PBE+SOC run on VNb3CN3 (Pmm2) finished: density of states within about 0.2 eV of the Fermi level = 0.552 states/eV per atom
GGA-PBE run on tetragonal potassium hexabromostannate (P4/mnc), -2.4% biaxial strain parallel to (001) finished: strain normal to the (001) plane = 2.254 %
GGA-PBEsol run on Cu2TiSc (P4/mmm), -2.4% biaxial strain parallel to (001) finished: lattice constant a = 3.044 Å, lattice constant c = 6.467 Å, density = 6.096 g/cm³, mean distance to the nearest neighbour = 2.645 Å, shortest distance from Cu to its first shell of neighbours = 2.595 Å, longest distance from Cu to its first shell of neighbours = 3.044 Å
GGA-PBEsol run on BiLiCe (F-43m) finished: energy of formation = -0.36 eV/atom